First-principles data

Within r2SCAN, Y9C (R-3m) (no spin) is found to have a mean atomic volume of 31 A^3/atom. Within r²SCAN+U, VMgP2O6N (C2) (remark: the magnetic order is undecided) is found to have a maximum local magnetic moment of 1.56 μB, a μ0M of 0.20 T and a lowest energy among non-FM spin configurations, referenced to FM of 0.3 meV per magnetic atom.